First-principles data

GaN, vacant N site complexed with a Fe-on-Ga substitution ($\mathrm{Va_{N}}$–$\mathrm{Fe_{Ga}}$), charge +3, spin 5/2, about C3v symmetry, nucleus: Ga with 4 N at 1.94 to 1.96 Å, 4.11 Å from the atom with the most spin, mean of 3 alike by PBEsol on HSE06 geometries → ⁶⁹Ga quadrupolar coupling constant C$_Q$ 2.94 MHz, Voronoi spin population of the atom 0.000 electrons